First-principles data

Within PBEsol, LiSn3BiTe5 (R3m) is found to have a bulk modulus B_0 of 38 GPa. Within LDA, VIrAl2 (Fm-3m) is found to have a bulk modulus B_0 of 197 GPa. Within PBEsol, GeNiPt5Si2 (No. 119) is found to have a bulk modulus B_0 of 209 GPa. AsCa2MgP (No. 36) was studied in r²SCAN, where its bulk modulus B_0 equals 51 GPa. Ca3ClI2P (No. 123) was studied in r²SCAN, where its bulk modulus B_0 equals 37 GPa. CdK2S4Sn (No. 121) was studied in PBEsol, where its bulk modulus B_0 equals 26 GPa. Within PBEsol+D4, Ba3S5Si (No. 215) is found to have a bulk modulus B_0 of 46 GPa. Zr3Ti3CoSeS (P-6) was studied in HSE06, where its bulk modulus B_0 equals 149 GPa.